Relaxed structures from a DFT study of these cases:
- an O vacancy with added 2 H near the interface of SiO2 on Si0.75Ge0.25(001) strained to Si
- an O vacancy near the interface of SiO2 on Si0.75Ge0.25(001) strained to Si

They can include metastable forms and reference structures, such as a clean host or a free molecule. Learned potentials proposed many of the starting structures, and made any amorphous part.

A periodic cell (Ge20H8O68Si113, charge +2), relaxed in r2SCAN:
209
Lattice="10.8886 0 0 0 10.8886 0 0.5327 0.1803 30.2467" pbc="T T T"
O 2.816 8.206 0.149
O 8.33 2.72 0.246
Si 4.404 4.122 0.641
Si 1.658 7.111 0.588
Si 3.937 9.327 0.626
Si 1.287 1.29 0.711
Si 9.142 9.114 0.75
Si 7.253 1.577 0.76
Si 9.448 3.791 0.824
Si 7.455 7.387 0.761
Si 2.814 5.427 1.845
Si 5.583 8.214 1.942
Si 2.832 0.05 1.97
Si 8.328 5.534 1.965
Si 0.099 8.213 1.963
Si 5.687 2.779 2.055
Si 8.293 10.862 2.095
Si 0.051 2.624 2.173
Si 4.218 1.415 3.326
Si 1.504 4.085 3.318
Si 4.206 6.787 3.258
Si 1.474 9.564 3.341
Si 7.004 4.163 3.396
Si 9.704 6.818 3.375
Si 6.853 9.563 3.407
Si 9.617 1.293 3.515
Si 2.879 2.775 4.709
Ge 5.536 5.458 4.743
Si 2.875 8.184 4.653
Si 8.301 8.201 4.708
Ge 5.511 0.034 4.789
Si 8.316 2.769 4.779
Ge 0.144 5.424 4.76
Ge 0.127 10.835 4.837
Ge 1.523 1.408 6.149
Ge 1.54 6.847 6.131
Ge 6.948 6.854 6.143
Si 4.158 9.513 6.14
Ge 6.935 1.422 6.174
Si 4.193 4.092 6.159
Si 9.666 4.073 6.179
Si 9.613 9.492 6.189
Si 5.551 2.767 7.549
Si 8.306 5.445 7.52
Si 2.872 5.461 7.547
Si 5.548 8.208 7.527
Si 11.009 8.169 7.53
Si 2.848 10.887 7.53
Si 8.296 10.901 7.548
Si 11.02 2.739 7.557
Si 4.19 1.39 8.874
Si 9.642 1.387 8.918
Si 1.516 4.08 8.901
Si 6.949 4.098 8.896
Si 9.656 6.806 8.88
Si 4.21 6.85 8.914
Si 1.482 9.529 8.888
Si 6.921 9.547 8.898
Si 8.302 8.175 10.221
Si 2.889 2.749 10.274
Si 8.3 2.767 10.29
Ge 11.003 5.42 10.276
Ge 5.576 5.452 10.292
Si 2.854 8.22 10.282
Ge 5.527 10.918 10.278
Ge 11 10.876 10.296
Si 9.602 9.489 11.643
Ge 1.542 1.381 11.687
Ge 6.895 1.435 11.7
Si 4.22 4.085 11.697
Si 9.647 4.087 11.709
Ge 1.517 6.808 11.678
Ge 6.988 6.837 11.701
Si 4.167 9.581 11.702
Si 11.033 2.735 13.032
Si 10.945 8.125 13.012
Si 5.566 8.235 13.001
Si 8.233 10.844 12.977
Si 2.908 5.44 13.079
Si 8.336 5.448 13.131
Si 5.542 2.807 13.164
Si 2.866 10.924 13.164
Si 9.626 1.303 14.237
Si 1.421 9.439 14.339
Si 1.527 4.074 14.413
Si 4.282 6.874 14.391
Si 6.883 9.548 14.405
Si 6.982 4.126 14.536
Si 9.652 6.843 14.518
Si 4.196 1.466 14.577
Si 10.929 10.806 15.584
Si 8.408 2.65 15.705
Si 2.828 8.163 15.722
Si 8.282 8.277 15.801
Ge 11.068 5.423 15.862
Ge 5.801 5.752 15.92
Ge 5.592 10.932 15.877
Si 2.986 3.009 15.959
O 1.105 0.946 16.309
Si 10.075 3.617 17.038
Si 3.993 4.811 17.007
Si 2.01 6.399 17.033
Si 7.311 1.153 17.118
Si 3.962 9.661 17.085
Si 9.453 9.804 17.078
Si 0.826 2.023 17.486
O 2.337 2.668 17.509
Ge 6.945 7.272 17.509
O 8.387 10.922 17.713
H 3.015 10.569 17.792
O 6.646 2.105 18.305
O 10.177 8.912 18.299
H 9.617 3.97 18.398
O 4.714 4.07 18.553
O 1.294 7.035 18.647
Si 5.319 8.623 18.606
O 0.334 1.187 18.782
O 7.409 4.571 19.034
Si 6.284 3.435 19.104
H 4.022 3.736 19.169
O 9.614 6.412 19.152
Si 10.63 7.662 19.193
Si 7.992 6.091 19.357
H 1.95 7.15 19.363
O 5.938 9.871 19.488
O 4.635 7.583 19.705
Si 10.938 1.234 20.372
O 5.866 3.082 20.589
O 11.092 8.145 20.648
O 9.348 1.188 20.736
O 0.715 2.605 20.883
O 3.317 3.046 21.039
O 7.801 6.302 20.959
Si 5.642 10.41 20.994
O 0.721 10.775 20.988
O 4.635 0.787 21.05
Si 4.541 7.67 21.34
Si 4.717 2.343 21.473
O 1.621 4.963 21.626
Si 10.945 9.447 21.639
O 7.042 10.915 21.59
Si 1.853 3.347 21.745
O 3.009 7.244 21.665
O 4.929 9.182 21.785
O 9.353 9.695 21.809
Si 8.608 0.25 21.857
O 5.524 6.636 22.067
Si 7.017 6.103 22.39
Si 2.337 6.072 22.581
O 6.977 4.541 22.824
O 5.152 2.585 22.994
O 0.786 9.15 23.026
O 1.772 2.737 23.223
O 8.784 0.927 23.295
O 3.507 5.279 23.35
O 7.647 6.971 23.591
O 1.33 6.69 23.658
Si 6.203 3.518 23.833
H 2.127 3.181 24.004
Si 0.631 8.046 24.208
O 9.973 7.725 24.414
O 7.206 2.544 24.619
Si 8.097 1.195 24.738
O 5.364 4.393 24.896
Si 3.929 5.132 24.909
Si 8.546 7.218 24.932
O 7.176 10.799 25.129
O 2.753 4.192 25.515
O 1.296 8.578 25.55
O 4.031 6.588 25.57
O 8.701 5.815 25.732
O 9.31 1.448 25.763
O 7.943 8.376 25.889
O 5.424 8.839 25.948
H 2.771 10.578 26.021
Si 6.868 9.567 26.155
O 0.745 2.708 26.369
Si 4.528 7.683 26.67
Si 2.108 9.44 26.666
Si 2.023 3.581 26.838
Si 10.149 2.256 26.883
O 9.342 3.628 27.208
Si 8.956 5.207 27.221
O 3.226 8.421 27.286
O 3.104 2.64 27.574
O 5.265 4.183 27.649
O 6.92 10.21 27.642
O 1.617 4.82 27.779
O 5.387 6.859 27.773
O 1.074 9.987 27.779
O 10.173 6.054 27.904
O 5.365 1.472 27.966
O 7.588 5.385 28.05
O 10.348 1.22 28.115
Si 4.557 2.842 28.255
Si 6.008 5.467 28.338
Si 6.148 0.259 28.72
Si 0.573 5.559 28.77
Si 11.013 10.793 28.813
O 9.903 9.772 29.417
O 1.378 6.756 29.498
O 5.1 10.214 29.53
H 7.705 7.334 29.572
O 7.219 0.959 29.698
O 4.415 3.136 29.842
O 10.91 4.476 29.827
O 5.762 5.381 29.942
H 2.341 2.417 29.97
O 0.959 0.357 30.114

A periodic cell (Ge20H8O68Si113, charge +2), relaxed in r2SCAN:
209
Lattice="10.8886 0 0 0 10.8886 0 0.5327 0.1803 30.2467" pbc="T T T"
O 2.819 8.207 0.149
O 8.333 2.72 0.245
Si 4.407 4.12 0.633
Si 1.66 7.111 0.586
Si 3.94 9.328 0.625
Si 1.29 1.293 0.707
Si 9.148 9.113 0.749
Si 7.257 1.575 0.755
Si 9.449 3.792 0.824
Si 7.459 7.388 0.76
Si 2.818 5.427 1.84
Si 5.588 8.217 1.94
Si 2.835 0.052 1.968
Si 5.692 2.78 2.05
Si 8.332 5.536 1.965
Si 0.105 8.215 1.964
Si 8.299 10.864 2.092
Si 0.056 2.626 2.171
Si 4.224 1.418 3.322
Si 1.509 4.086 3.315
Si 4.211 6.788 3.253
Si 1.48 9.567 3.34
Si 7.009 4.164 3.393
Si 9.711 6.819 3.374
Si 6.86 9.566 3.404
Si 9.622 1.295 3.513
Si 2.888 2.778 4.706
Ge 5.543 5.463 4.738
Si 2.883 8.188 4.65
Si 8.309 8.205 4.705
Ge 5.52 0.039 4.786
Si 8.324 2.773 4.777
Ge 0.152 5.427 4.759
Ge 0.135 10.839 4.834
Ge 1.532 1.412 6.145
Ge 1.55 6.851 6.129
Ge 6.956 6.857 6.139
Si 4.168 9.517 6.137
Ge 6.943 1.426 6.172
Si 4.202 4.098 6.154
Si 9.675 4.077 6.178
Si 9.622 9.496 6.186
Si 5.562 2.777 7.544
Si 2.884 5.466 7.544
Si 8.316 5.451 7.517
Si 5.56 8.213 7.524
Si 11.019 8.174 7.526
Si 2.858 10.891 7.527
Si 8.308 10.906 7.545
Si 0.144 2.745 7.555
Si 4.199 1.401 8.865
Si 9.655 1.392 8.915
Si 1.528 4.088 8.899
Si 6.962 4.105 8.895
Si 9.666 6.814 8.877
Si 4.223 6.854 8.911
Si 1.493 9.533 8.886
Si 6.934 9.552 8.894
Si 8.317 8.183 10.223
Si 2.901 2.756 10.273
Si 8.318 2.775 10.286
Ge 11.016 5.43 10.271
Ge 5.592 5.462 10.292
Si 2.868 8.224 10.278
Ge 5.54 10.933 10.262
Ge 11.012 10.88 10.295
Si 9.617 9.497 11.649
Ge 1.555 1.385 11.687
Ge 6.913 1.438 11.689
Si 4.235 4.091 11.694
Si 9.665 4.096 11.706
Ge 1.525 6.817 11.679
Ge 7.004 6.846 11.704
Si 4.185 9.596 11.682
Si 11.041 2.735 13.033
Si 10.963 8.139 13.023
Si 5.58 8.262 12.984
Si 8.243 10.851 12.98
Si 2.927 5.452 13.075
Si 8.359 5.454 13.131
Si 5.576 2.82 13.151
Si 2.88 10.921 13.154
Si 9.624 1.317 14.247
Si 1.524 4.088 14.41
Si 4.289 6.913 14.36
Si 1.445 9.447 14.357
Si 6.898 9.553 14.411
Si 4.246 1.442 14.549
Si 7.001 4.142 14.537
Si 9.671 6.85 14.524
Si 10.938 10.82 15.581
Si 8.406 2.657 15.733
Si 2.842 8.159 15.738
Ge 5.792 5.79 15.849
Si 8.29 8.274 15.808
Si 3.086 3.058 15.855
Ge 11.111 5.452 15.879
Ge 5.624 10.939 15.9
O 1.087 1.012 16.306
Si 10.065 3.675 17.053
Si 4.11 4.776 17.064
Si 2.074 6.375 17.073
Si 3.984 9.662 17.087
Si 9.469 9.799 17.084
Si 7.323 1.167 17.18
Si 0.721 2.008 17.514
Ge 6.949 7.244 17.502
O 2.36 2.546 17.579
O 8.413 10.921 17.721
H 3.028 10.571 17.784
O 10.201 8.895 18.288
O 6.679 2.081 18.379
H 2.832 2.851 18.372
O 4.8 4.039 18.386
H 9.626 4 18.423
Si 5.335 8.606 18.605
O 1.302 7.014 18.668
O 11.168 1.162 18.802
Si 6.189 3.466 19.067
O 7.414 4.54 19.062
O 9.601 6.403 19.152
Si 10.628 7.643 19.196
Si 7.978 6.053 19.364
H 1.933 7.09 19.412
O 5.964 9.841 19.495
O 4.635 7.562 19.685
Si 10.866 1.214 20.402
O 5.77 3.143 20.57
O 9.279 1.138 20.737
O 11.078 8.133 20.652
O 0.621 2.601 20.89
O 4.638 0.791 20.992
O 7.781 6.318 20.958
Si 5.613 10.396 20.988
O 0.678 10.768 21.005
O 3.199 2.937 21.139
Si 4.511 7.653 21.318
Si 4.672 2.348 21.448
O 1.566 4.941 21.631
O 2.98 7.2 21.62
Si 10.92 9.426 21.652
O 7 10.853 21.651
Si 1.754 3.32 21.795
O 4.85 9.18 21.753
O 9.327 9.657 21.828
Si 8.565 0.204 21.881
O 5.503 6.649 22.073
Si 6.994 6.1 22.384
Si 2.315 6.044 22.564
O 6.953 4.537 22.811
O 5.147 2.553 22.972
O 0.777 9.137 23.031
O 8.781 0.899 23.304
O 1.556 2.769 23.285
O 3.486 5.249 23.329
O 7.623 6.959 23.595
O 1.339 6.683 23.659
Si 6.184 3.496 23.806
H 1.969 3.186 24.052
Si 0.621 8.027 24.207
O 9.963 7.695 24.393
O 7.201 2.539 24.601
Si 8.09 1.192 24.739
O 5.342 4.362 24.878
Si 3.917 5.115 24.886
Si 8.534 7.205 24.924
O 7.169 10.8 25.141
O 2.735 4.197 25.515
O 4.039 6.577 25.541
O 1.264 8.561 25.561
O 8.692 5.807 25.733
O 9.302 1.453 25.764
O 7.947 8.373 25.883
O 5.425 8.831 25.941
H 2.762 10.554 25.997
Si 6.867 9.558 26.154
O 0.745 2.708 26.381
Si 4.526 7.667 26.647
Si 2.101 9.423 26.657
Si 2.025 3.58 26.843
Si 10.146 2.253 26.885
O 9.341 3.625 27.218
Si 8.957 5.204 27.222
O 3.222 8.4 27.266
O 3.112 2.638 27.568
O 5.282 4.171 27.644
O 6.92 10.192 27.647
O 1.627 4.815 27.793
O 5.384 6.846 27.755
O 1.087 9.984 27.783
O 10.179 6.052 27.897
O 5.371 1.464 27.961
O 10.346 1.212 28.113
O 7.594 5.389 28.06
Si 4.566 2.836 28.247
Si 6.011 5.463 28.33
Si 6.153 0.252 28.717
Si 0.576 5.56 28.769
Si 11.019 10.79 28.81
O 9.912 9.766 29.417
O 1.376 6.761 29.498
O 5.101 10.215 29.532
H 7.709 7.335 29.572
O 7.224 0.955 29.695
O 4.422 3.131 29.835
O 10.91 4.483 29.83
O 5.757 5.384 29.935
H 2.345 2.42 29.967
O 0.96 0.359 30.114

A periodic cell (Ge20H8O68Si113, charge +2), relaxed in r2SCAN:
209
Lattice="10.8886 0 0 0 10.8886 0 0.5327 0.1803 30.2467" pbc="T T T"
O 2.82 8.204 0.147
O 8.334 2.718 0.245
Si 4.412 4.117 0.646
Si 1.662 7.109 0.587
Si 3.94 9.326 0.626
Si 1.294 1.287 0.712
Si 7.259 1.574 0.761
Si 9.452 3.789 0.825
Si 7.461 7.386 0.759
Si 9.15 9.11 0.751
Si 2.82 5.425 1.843
Si 5.589 8.214 1.937
Si 2.839 0.049 1.972
Si 8.334 5.533 1.964
Si 0.107 8.212 1.965
Si 5.696 2.776 2.059
Si 8.303 10.86 2.094
Si 0.059 2.623 2.171
Si 4.227 1.413 3.326
Si 1.512 4.083 3.315
Si 4.214 6.787 3.253
Si 1.482 9.563 3.342
Si 7.014 4.162 3.396
Si 9.713 6.816 3.374
Si 6.862 9.562 3.403
Si 9.625 1.292 3.513
Si 2.885 8.184 4.65
Si 2.889 2.775 4.707
Ge 5.546 5.461 4.737
Si 8.31 8.201 4.704
Ge 5.522 0.034 4.786
Si 8.327 2.77 4.777
Ge 0.154 5.423 4.757
Ge 0.137 10.836 4.835
Ge 1.534 1.409 6.146
Ge 1.552 6.846 6.125
Ge 6.958 6.854 6.139
Si 4.17 9.513 6.136
Ge 6.946 1.422 6.17
Si 4.204 4.096 6.152
Si 9.678 4.073 6.177
Si 9.623 9.492 6.185
Si 5.564 2.773 7.539
Si 8.319 5.447 7.514
Si 2.885 5.464 7.542
Si 0.133 8.168 7.521
Si 5.561 8.21 7.524
Si 2.86 10.887 7.525
Si 8.309 10.902 7.543
Si 0.145 2.742 7.555
Si 4.202 1.399 8.86
Si 9.657 1.388 8.912
Si 1.529 4.086 8.897
Si 6.965 4.1 8.89
Si 9.668 6.81 8.873
Si 4.222 6.851 8.909
Si 1.495 9.526 8.88
Si 6.934 9.55 8.892
Si 8.319 8.179 10.216
Si 2.903 2.752 10.266
Si 8.32 2.771 10.283
Ge 11.016 5.426 10.27
Ge 5.594 5.457 10.283
Si 2.867 8.221 10.278
Ge 5.541 10.932 10.259
Ge 11.013 10.87 10.286
Si 9.618 9.491 11.642
Ge 1.556 1.375 11.67
Ge 6.915 1.435 11.688
Si 4.239 4.088 11.685
Si 9.665 4.091 11.705
Ge 1.522 6.815 11.679
Ge 7.005 6.842 11.692
Si 4.184 9.597 11.679
Si 11.046 2.719 13.018
Si 10.955 8.135 13.023
Si 5.584 8.259 12.97
Si 8.247 10.847 12.976
Si 5.577 2.82 13.147
Si 2.929 5.445 13.065
Si 8.354 5.454 13.123
Si 2.875 10.922 13.15
Si 9.631 1.308 14.243
Si 4.291 6.917 14.34
Si 1.53 4.067 14.386
Si 1.439 9.448 14.351
Si 6.902 9.544 14.404
Si 4.237 1.454 14.545
Si 7 4.143 14.533
Si 9.665 6.837 14.525
Si 10.93 10.808 15.591
Si 8.417 2.659 15.719
Si 2.823 8.126 15.713
Ge 11.129 5.43 15.832
Ge 5.765 5.778 15.842
Si 8.293 8.279 15.816
Si 3.092 3.076 15.86
Ge 5.636 10.952 15.88
O 1.092 0.996 16.307
Si 10.078 3.675 17.033
Si 3.951 9.681 17.023
Si 4.064 4.821 17.087
Si 1.974 6.435 17.128
Si 9.472 9.793 17.119
Si 7.331 1.182 17.166
Si 0.725 2.002 17.506
Ge 6.959 7.205 17.51
O 2.368 2.529 17.576
O 8.399 10.925 17.726
H 3.035 10.566 17.796
O 10.175 8.912 18.329
O 6.669 2.102 18.354
H 2.808 2.884 18.366
H 9.642 4 18.403
O 4.814 4.094 18.399
O 1.282 7.057 18.518
Si 5.368 8.671 18.494
O 11.18 1.167 18.804
Si 6.203 3.493 19.05
O 7.444 4.55 19.061
O 9.638 6.405 19.124
Si 10.749 7.611 19.13
Si 8.048 6.051 19.367
H 3.59 7.307 19.409
O 5.966 9.762 19.542
O 4.45 7.643 19.722
Si 10.899 1.193 20.406
O 5.799 3.153 20.559
O 11.11 8.098 20.627
O 9.313 1.128 20.754
O 0.656 2.575 20.91
O 4.677 0.795 20.975
O 7.84 6.303 20.967
Si 5.649 10.406 21.007
O 0.705 10.738 20.994
O 3.229 2.939 21.132
Si 4.704 2.357 21.434
Si 4.49 7.692 21.478
Si 10.948 9.376 21.613
O 7.04 10.844 21.647
O 1.589 4.921 21.675
Si 1.787 3.298 21.808
O 2.988 7.231 21.758
O 4.878 9.207 21.811
O 9.356 9.629 21.82
Si 8.613 0.179 21.888
O 5.554 6.652 22.009
Si 7.045 6.091 22.377
Si 2.301 6.019 22.629
O 6.966 4.538 22.813
O 5.175 2.546 22.961
O 0.798 9.091 23.006
O 8.811 0.859 23.32
O 1.619 2.727 23.295
O 3.512 5.248 23.36
O 7.622 6.964 23.6
O 1.318 6.641 23.723
Si 6.207 3.485 23.806
H 2.022 3.146 24.066
Si 0.618 8.023 24.212
O 9.956 7.718 24.409
O 7.232 2.526 24.584
Si 8.107 1.172 24.743
O 5.367 4.339 24.889
Si 3.944 5.094 24.916
Si 8.535 7.208 24.935
O 7.167 10.792 25.144
O 2.759 4.173 25.532
O 4.065 6.558 25.564
O 1.272 8.582 25.551
O 8.696 5.805 25.732
O 9.309 1.435 25.779
O 7.935 8.364 25.897
O 5.418 8.83 25.951
H 2.783 10.555 26.018
Si 6.862 9.556 26.165
O 0.748 2.701 26.384
Si 4.529 7.663 26.668
Si 2.105 9.425 26.663
Si 10.15 2.247 26.893
Si 2.027 3.571 26.855
O 9.343 3.62 27.214
Si 8.958 5.199 27.222
O 3.215 8.388 27.271
O 3.106 2.629 27.591
O 5.263 4.182 27.652
O 6.918 10.194 27.653
O 1.625 4.816 27.788
O 5.389 6.855 27.781
O 1.087 9.985 27.783
O 10.177 6.048 27.899
O 5.377 1.471 27.963
O 10.353 1.215 28.127
O 7.59 5.379 28.053
Si 4.564 2.837 28.26
Si 6.011 5.462 28.343
Si 6.151 0.256 28.723
Si 0.575 5.558 28.77
Si 11.022 10.787 28.817
O 9.914 9.764 29.418
O 1.376 6.758 29.499
O 5.094 10.22 29.531
H 7.711 7.333 29.571
O 7.223 0.953 29.702
O 4.428 3.127 29.848
O 10.912 4.476 29.827
O 5.77 5.376 29.947
H 2.348 2.412 29.969
O 0.968 0.349 30.12

A periodic cell (Ge20H8O68Si113, charge +2), relaxed in HSE06:
209
Lattice="10.8886 0 0 0 10.8886 0 0.5327 0.1803 30.2467" pbc="T T T"
O 2.819 8.2 0.172
O 8.318 2.716 0.276
Si 4.42 4.131 0.64
Si 1.663 7.105 0.605
Si 3.943 9.321 0.627
Si 1.28 1.286 0.716
Si 7.249 1.565 0.774
Si 7.458 7.383 0.78
Si 9.15 9.111 0.759
Si 9.432 3.783 0.856
Si 2.823 5.425 1.852
Si 5.579 8.206 1.949
Si 2.819 0.035 1.968
Si 8.311 5.527 1.986
Si 0.096 8.204 1.975
Si 5.677 2.769 2.059
Si 8.291 10.853 2.106
Si 0.042 2.608 2.185
Si 4.2 1.407 3.319
Si 1.497 4.077 3.31
Si 4.197 6.784 3.267
Si 1.466 9.558 3.346
Si 6.986 4.152 3.407
Si 9.69 6.813 3.378
Si 6.846 9.555 3.408
Si 9.606 1.285 3.529
Si 2.861 2.762 4.7
Ge 5.514 5.445 4.75
Si 2.86 8.178 4.655
Si 8.284 8.191 4.705
Si 8.299 2.761 4.784
Ge 0.127 5.411 4.75
Ge 0.116 10.823 4.845
Ge 5.491 10.913 4.781
Ge 1.51 6.84 6.12
Ge 6.926 6.845 6.14
Si 4.139 9.506 6.139
Ge 1.509 1.407 6.152
Ge 6.909 1.411 6.169
Si 4.159 4.075 6.155
Si 9.646 4.071 6.178
Si 9.592 9.48 6.184
Si 5.514 2.749 7.54
Si 2.831 5.447 7.528
Si 8.28 5.436 7.517
Si 5.523 8.197 7.523
Si 10.974 8.152 7.524
Si 2.829 10.876 7.53
Si 8.269 10.882 7.533
Si 10.995 2.738 7.554
Si 4.17 1.37 8.882
Si 9.61 1.376 8.89
Si 1.473 4.092 8.902
Si 6.907 4.084 8.873
Si 4.167 6.827 8.883
Si 9.609 6.809 8.882
Si 1.453 9.513 8.868
Si 6.901 9.531 8.89
Si 8.246 2.736 10.248
Si 2.861 2.755 10.247
Si 2.817 8.189 10.248
Si 8.256 8.167 10.241
Ge 5.533 5.444 10.263
Ge 10.941 5.427 10.284
Ge 5.519 10.889 10.284
Ge 10.956 10.854 10.261
Ge 1.496 1.383 11.62
Si 9.561 9.502 11.648
Ge 6.896 1.404 11.712
Si 4.196 4.071 11.68
Si 9.528 4.085 11.666
Ge 1.458 6.832 11.675
Ge 6.9 6.831 11.7
Si 4.163 9.501 11.665
Si 10.928 2.72 12.926
Si 2.871 5.448 13.021
Si 10.894 8.169 13.028
Si 8.218 10.824 13.046
Si 2.857 10.893 13.024
Si 5.544 2.794 13.141
Si 8.192 5.405 13.116
Si 5.504 8.187 13.078
Si 1.411 4.085 14.239
Si 9.6 1.356 14.287
Si 1.434 9.535 14.295
Si 4.157 6.825 14.443
Si 9.53 6.817 14.407
Si 4.28 1.301 14.455
Si 6.855 9.518 14.47
Si 6.87 4.105 14.623
Si 2.536 2.444 15.479
Si 11.017 10.932 15.586
Ge 10.982 5.452 15.674
Si 2.757 8.241 15.687
Si 8.371 2.657 15.799
Si 8.223 8.164 15.818
Ge 5.398 5.503 16.029
Ge 5.596 10.907 15.999
O 1.304 1.336 16.213
Si 10.063 3.769 17.034
Si 1.617 6.674 16.958
H 2.704 5.663 17.131
Si 3.923 9.617 17.142
Si 9.532 9.708 17.053
O 2.627 3.022 17.179
Si 7.398 1.095 17.258
Si 0.958 2.355 17.548
Ge 6.803 7.079 17.508
Si 3.991 4.199 17.629
O 8.477 10.814 17.608
H 2.975 10.559 17.807
O 5.228 3.241 18.054
O 10.157 8.933 18.333
H 9.726 4.141 18.414
O 1.07 7.034 18.445
O 7.172 1.807 18.705
Si 5.293 8.544 18.653
O 0.662 1.399 18.785
H 3.436 4.774 18.866
Si 6.462 3.191 19.127
O 7.51 4.43 19.055
O 9.502 6.457 19.156
Si 10.638 7.621 19.169
Si 7.945 5.985 19.38
O 5.942 9.838 19.429
O 4.718 7.534 19.804
Si 11.066 1.265 20.377
O 5.833 3.16 20.585
O 11.072 8.118 20.631
O 9.466 1.191 20.651
Si 5.702 10.427 20.932
O 0.8 10.746 20.876
O 4.71 0.81 20.975
O 0.736 2.625 20.988
O 7.719 6.235 20.961
O 3.293 2.98 21.23
Si 4.591 7.701 21.428
Si 4.747 2.35 21.476
O 7.129 10.931 21.452
Si 10.997 9.437 21.573
O 1.651 4.993 21.679
Si 8.674 0.289 21.779
O 3.072 7.313 21.794
O 5.007 9.232 21.779
O 9.425 9.748 21.788
Si 1.855 3.383 21.874
O 5.562 6.707 22.224
Si 7.038 6.098 22.44
Si 2.368 6.109 22.619
O 6.982 4.547 22.895
O 5.245 2.514 22.993
O 0.828 9.171 22.972
O 8.768 0.988 23.216
O 1.637 2.835 23.361
O 3.51 5.271 23.39
O 7.782 6.958 23.579
O 1.356 6.724 23.698
Si 6.221 3.483 23.861
H 2.022 3.27 24.128
Si 0.691 8.112 24.193
O 10.044 7.812 24.489
Si 8.141 1.197 24.696
O 7.239 2.538 24.664
O 5.342 4.317 24.923
Si 3.947 5.119 24.933
Si 8.625 7.236 24.942
O 7.252 10.784 25.112
O 1.401 8.705 25.486
O 2.75 4.23 25.573
O 4.102 6.574 25.586
O 9.381 1.445 25.692
O 8.778 5.832 25.739
O 7.965 8.364 25.899
O 5.46 8.845 25.956
Si 6.908 9.569 26.145
H 2.865 10.655 26.15
O 0.778 2.701 26.402
Si 4.57 7.682 26.673
Si 2.17 9.478 26.682
Si 10.171 2.238 26.853
Si 2.043 3.578 26.877
O 9.359 3.608 27.188
Si 8.988 5.19 27.215
O 3.261 8.415 27.279
O 3.133 2.633 27.589
O 6.936 10.224 27.631
O 5.294 4.18 27.67
O 5.418 6.862 27.791
O 1.094 9.959 27.791
O 1.635 4.781 27.857
O 10.194 6.022 27.931
O 5.384 1.474 27.998
O 7.614 5.376 28.036
O 10.337 1.181 28.074
Si 4.581 2.845 28.268
Si 6.039 5.467 28.341
Si 6.165 0.249 28.724
Si 0.581 5.54 28.809
Si 11.019 10.78 28.796
O 9.922 9.763 29.433
O 1.379 6.744 29.531
O 5.123 10.2 29.541
H 7.716 7.319 29.594
O 7.227 0.936 29.721
O 4.418 3.15 29.851
O 10.905 4.484 29.883
O 5.796 5.376 29.949
H 2.375 2.428 30.014
O 0.954 0.383 30.091
